Computed values

1. BaIrO6Sc [P312]: PBEsol compression modulus 84 GPa